BaBeHP (P3m1) by HSE06 => average electron effective mass 0.85 mₑ
Bi4YIn3O12 (P1) by PBEsol (remark: doubtful) => average electron effective mass 0.94 mₑ
RbMgSb (P4/nmm) by PBEsol => average electron effective mass 0.28 mₑ
Ga2SeTe (P63mc), sheet, 3-layer-thick film by r2SCAN => average electron effective mass 0.16 mₑ
CoIrP2Sb2 (Pc) by PBEsol => average electron effective mass 0.53 mₑ
Cd2Mg2S3Se (Cm) by TASK => average electron effective mass 0.28 mₑ
CuF12V2 (P-1) by r2SCAN+D3(BJ) (remark: doubtful) => average electron effective mass 5.58 mₑ
Ga2SeS (R3m), sheet, 4 layers by rev-vdW-DF2 => average electron effective mass 0.17 mₑ
BaSr2CaO4 (P4/mmm) by HSE12 => average electron effective mass 0.51 mₑ
N2SSe2Y4 (C2/m) by LDA => average electron effective mass 0.70 mₑ
At6Cs2Po (Fm-3m) by r2SCAN+D3(BJ) => average electron effective mass 0.23 mₑ
Fe4GeSi7 (Imm2) by optPBE-vdW (remark: doubtful: the gap is so narrow that the bands may be inverted) => average electron effective mass 1.10 mₑ
PbSe2Sr (R-3m) by r2SCAN => average electron effective mass 0.24 mₑ
PSYZn (R-3m) by HSE06+D3 => average electron effective mass 0.37 mₑ
SSc4Se3Te2 (Cm) by LDA (remark: doubtful: the gap is so narrow that the bands may be inverted) => average electron effective mass 0.45 mₑ
Cu2KNaTe2 (P-3m1) by r2SCAN => average electron effective mass 0.14 mₑ
AuBa2P (R3m) by r2SCAN => average electron effective mass 0.44 mₑ
BiGaHfPt2Zr (I-4) by PBEsol => average electron effective mass 0.75 mₑ
AsClTe (P63mc), sheet, layer number N = 1 by r2SCAN+D3(BJ) => average electron effective mass 0.17 mₑ
Cs4Rb4TeSe3 (I4mm) by PBEsol => average electron effective mass 0.32 mₑ
In2S3 (indium sulfide) (Cm) by r2SCAN+D3(BJ) (remark: doubtful) => average electron effective mass 0.42 mₑ
Al2Cs2P2S (C2/m) by r2SCAN => average electron effective mass 0.41 mₑ
Ag2CdSSeSnTe2 (P1) by r2SCAN (remark: doubtful: the gap is so narrow that the bands may be inverted) => average electron effective mass 0.06 mₑ
HfO8SiSn2 (Immm) by PBEsol => average electron effective mass 0.30 mₑ